First-principles data

formula  symmetry  case  theory  substitutional energy [eV]
Au2Pb  Fd-3m  Sb substituting for Pb, 1 in 8  PET-MAD-S 1.6 (machine-learned potential)  0.5
CuPt-ordered GaInAs2  -  Ga-site Cd, 1 in 7  DFT-PBE  0.8
α-cristobalite germanium oxide  P41212  Ge-site Al, 1 in 8  PBEsol+D3(BJ)  -0.9
2H-SnS2  P-3m1  Hf substituting for Sn, under -2.4% of biaxial strain in the (0001) plane, 1 in 9  PBE+D3(BJ)  -2.9